Simulation summary

We ran binary-encounter-Bethe (BEB) theory on Hartree-Fock orbitals with an ωB97M-V threshold on gaseous Zr(CH2SiMe3)Cl3 (name: trichloro(trimethylsilylmethyl)zirconium) (remark: not checked against measurements; Hartree-Fock's electronic state may differ from DFT's) and found that its electron-impact ionization rate constant (Maxwellian EEDF, Te = 2 eV) is 4e-16 m³/s, its electron-impact ionization rate constant (Maxwellian EEDF, Te = 3 eV) is 4e-15 m³/s, its electron-impact ionization rate constant (Maxwellian EEDF, Te = 5 eV) is 3.1e-14 m³/s and its electron-impact ionization rate constant (Maxwellian EEDF, Te = 10 eV) is 1.8e-13 m³/s.
We ran binary-encounter-Bethe (BEB) theory on Hartree-Fock orbitals with an ωB97M-V threshold on gaseous HfCl4(py) (name: tetrachloro(pyridine)hafnium) (remark: not checked against measurements; Hartree-Fock's electronic state may differ from DFT's) and found that its electron-impact ionization rate constant (Maxwellian EEDF, Te = 2 eV) is 4e-16 m³/s, its electron-impact ionization rate constant (Maxwellian EEDF, Te = 3 eV) is 4.1e-15 m³/s, its electron-impact ionization rate constant (Maxwellian EEDF, Te = 5 eV) is 3.1e-14 m³/s and its electron-impact ionization rate constant (Maxwellian EEDF, Te = 10 eV) is 1.7e-13 m³/s.
When gaseous MgI(OH) (name: hydroxoiodomagnesium) is calculated with binary-encounter-Bethe (BEB) theory on Hartree-Fock orbitals with an ωB97M-V threshold (remark: not checked against measurements), the electron-impact ionization rate constant (Maxwellian EEDF, Te = 2 eV) is 5.3e-16 m³/s, the electron-impact ionization rate constant (Maxwellian EEDF, Te = 3 eV) is 3.8e-15 m³/s, the electron-impact ionization rate constant (Maxwellian EEDF, Te = 5 eV) is 2.1e-14 m³/s and the electron-impact ionization rate constant (Maxwellian EEDF, Te = 10 eV) is 8.8e-14 m³/s.
When gaseous IrO2F2 (name: difluorodioxoiridium) is calculated with binary-encounter-Bethe (BEB) theory on Hartree-Fock orbitals with an ωB97M-V threshold (remark: not checked against measurements; its ionization threshold is unsure; Hartree-Fock's electronic state may differ from DFT's), the electron-impact ionization rate constant (Maxwellian EEDF, Te = 2 eV) is 3.4e-17 m³/s, the electron-impact ionization rate constant (Maxwellian EEDF, Te = 3 eV) is 4.3e-16 m³/s, the electron-impact ionization rate constant (Maxwellian EEDF, Te = 5 eV) is 4.4e-15 m³/s and the electron-impact ionization rate constant (Maxwellian EEDF, Te = 10 eV) is 3.4e-14 m³/s.